Calculations on tetragonal RuCu [P4/mmm] with PBEsol (remark: doubtful: the cell and its end members may not have kept one structure) yield a ΔH_mix from the Fm-3m end members Cu and Ru of 336.5 meV/atom.